Crystal & System & Theory & Largest H-Al-P angle [degrees] \\
\hline
gaseous AlH3(PH3)⁺ & doublet, cation of: trihydrido(phosphine)aluminium & ωB97X-D3(BJ) & 119 \\